DFT results

r2SCAN meta-GGA gives Zr2TaCN2 [I4/mmm] a magnetization M of 0.00 μB per atom.

HSE06 hybrid DFT predicts that AcZn3N3 [P63/mmc] has a magnetization M of 0.00 μB per atom.

r2SCAN meta-GGA predicts that LiSrBi intermetallic [P63/mmc] has a magnetization M of 0.00 μB per atom.

r2SCAN meta-GGA gives PtBeZn intermetallic [Cmcm] a magnetization M of 0.00 μB per atom.

r2SCAN meta-GGA predicts that Ge2SCl2 [Cmcm] has a magnetization M of 0.00 μB per atom.

r²SCAN+D4 predicts that 3R-MoTe2 has a magnetization M of 0.00 μB per atom.

r2SCAN meta-GGA gives RbHClF [R3m] a magnetization M of 0.00 μB per atom.

r2SCAN meta-GGA predicts that AcNiSn3 intermetallic [Cmmm] has a magnetization M of 0.00 μB per atom.

r2SCAN meta-GGA predicts that LiCu2P [Fm-3m] has a magnetization M of 0.00 μB per atom.

r²SCAN+rVV10 gives TaSF3 [Immm] a magnetization M of 0.00 μB per atom.

r²SCAN+rVV10 predicts that beta-GaSe has a magnetization M of 0.00 μB per atom.

r2SCAN meta-GGA predicts that ordered FeGa0.5Al0.5 [I4/mmm] has a magnetization M of 0.00 μB per atom.

r2SCAN meta-GGA gives calcium copper nitride (CaCuN) [P42/mmc] a magnetization M of 0.00 μB per atom.

r²SCAN+rVV10 gives HgAs2O6 [P63/mcm] a magnetization M of 0.00 μB per atom.

HSE06 hybrid DFT predicts that sulvanite-type Cu3TaS4 [P-43m] has a magnetization M of 0.00 μB per atom.

r²SCAN+rVV10 predicts that calcium iodide (CaI2) [C2/m] has a magnetization M of 0.00 μB per atom.

r²SCAN+rVV10 predicts that sodium beryllium phosphide (NaBe4P3) [Cmcm] has a magnetization M of 0.00 μB per atom.

r2SCAN meta-GGA predicts that Li2CuSb [F-43m] has a magnetization M of 0.00 μB per atom.

HSE06 hybrid DFT predicts that Cu2ZnSiSe4 [I-4] has a magnetization M of 0.00 μB per atom.

r2SCAN meta-GGA predicts that molybdenum technetium aluminum silicide (MoTcAl2Si2) [P4mm] has a magnetization M of 0.00 μB per atom.

GGA-PBEsol predicts that cesium sodium rhodium fluoride (Cs2NaRhF6) [Fm-3m] has a magnetization M of 0.00 μB per atom.

r²SCAN+rVV10 gives barium arsenide (BaAs2) [P21/c] a magnetization M of 0.00 μB per atom.

r2SCAN meta-GGA gives Li3N [Pm-3n] a magnetization M of 0.00 μB per atom.

r²SCAN+rVV10 predicts that thorium molybdenum silicide (ThMoSi) [P4/nmm] has a magnetization M of 0.00 μB per atom.

r²SCAN+rVV10 gives KH4ClF4 [P4/nbm] a magnetization M of 0.00 μB per atom.

GGA-PBE gives CaIn2Sn2 intermetallic [Cmmm] a magnetization M of 0.00 μB per atom.

r2SCAN meta-GGA gives CoSbTe [Pmn21] a magnetization M of 0.00 μB per atom.

r²SCANh gives Li2FeIO6 [R-3] a magnetization M of 0.00 μB per atom.

r2SCAN meta-GGA predicts that thorium zirconium hydride (Th2ZrH6) [P-62m] has a magnetization M of 0.00 μB per atom.

r2SCAN meta-GGA predicts that calcium iridium phosphide (CaIr2P2) [P3221] has a magnetization M of 0.00 μB per atom.

r²SCAN+D4 gives Hg3Sb2F12 [C2] a magnetization M of 0.00 μB per atom.

r²SCAN+rVV10 gives thallium mercury tin telluride (Tl2HgSnTe4) [I-42m] a magnetization M of 0.00 μB per atom.